According to revPBE+D3, Cd3 S2 Se2 Zn1 in Pm, #6 (remark: doubtful: it includes the strain energy of another functional's geometry) has an E_mix (ref. Zn2SeS and Cd2SeS, both Pmn21) of 13.08 meV atom⁻¹.